Computed values

HSE06 ΔSCF on r2SCAN+rVV10 geometries run on Si3N4(0001) (β phase, NH2: 6.0 nm⁻², NH: 6.0 nm⁻²), surface N atom (bonded to H and Si, and to Si of the adsorbate; donating an H bond to N; level with the adsorbate-free surface's top heavy atom) beside the adsorbed product of the step N-SiH2(NEt2)* + NH2 → N-SiH(NH2)(NEt2)* + H (earlier: SiH2(NEt2)2 binds at N-H and loses NEt2 as HNEt2), adsorbate coverage of 0.67 per nm² (remark: its lab check passed, but had no case like this; the product may have lower forms) finished: binding energy Eb of the nitrogen 1s level with respect to the vacuum level of the surface without adsorbates (calibrated to one measured line) = 401.30 eV, N 1s core-level shift with respect to the substrate line = 0.86 eV